DFT results

Q: What does MACE-MPA-0+D3(BJ) (machine-learned potential) give for AgO4I (I-42m, tetragonal) (+1% biaxial strain in the (001) plane)?
A: The energy relative to the unstrained cell is 0.396 meV/atom and the mean in-plane stress, positive in tension is 0.408 GPa.

Q: What does DFT-PBE give for Ge3Si3N8 (Pm) (+1.5% biaxial strain in the (100) plane)?
A: The longest distance from Ge to its first shell of neighbours is 1.882 Å and the strain normal to the (100) plane is -1.180 %.

Task: estimate the HSE06@PBE result for ordered K0.5Li0.5TaO3 (R32, rhombohedral).
Answer: calculated band gap 4.4 eV

Task: estimate the PBE+SOC result for ordered In0.5Al0.5Sb (P-4m2, tetragonal) (at 4 GPa).
Answer: calculated band gap 0.5 eV

Q: What does DFT-PBE give for ordered WSe0.25S1.75 (Cm, monoclinic) (remark: doubtful)?
A: The mean electron effective mass is 0.50 m_e.

Q: What does revPBE give for RuTa2N3 (P-6, hexagonal)?
A: The volume is 12 Å³/atom.

Task: estimate the DFT (LDA) result for WNbS4 (P-3m1, trigonal) (remark: doubtful).
Answer: density of states within about 0.4 eV of the Fermi level 0.344 states/eV per atom

Task: estimate the DFT-PBEsol result for ZrMoCoSi2 (I-4m2).
Answer: volume 15 Å³/atom